Computed values

cubic Co1 Fe1 In1 Ti1 (space group F-43m) / RPA@r2SCAN / formation energy: -0.16 eV/atom
HgCd2TeSe2 (space group Cm) / PBEsol / maximum zone-centre phonon frequency ω_max of the modelled cell: 185.1 1/cm